Ga replacing Hf near the interface of an amorphous HfO<sub>2</sub> layer on amorphous In<sub>3</sub>GaZn<sub>2</sub>O<sub>8</sub> (1.2 Å into the amorphous HfO2 from interface 2, at a site bonded to 6 O) was studied in HSE06 (remark: one site in one model; a metastable level; this method missed its lab check; includes rebonding), where its vertical trap level E<sub>T</sub> − E<sub>V</sub>(a-In<sub>3</sub>GaZn<sub>2</sub>O<sub>8</sub>) for charge 0 → -1 equals 2.82 eV, its Franck-Condon relaxation energy in charge state -1 after the vertical transition from 0 equals 1.56 eV and its mass-weighted displacement ΔQ between charge states 0 and -1 equals 16.4 amu^½ Å.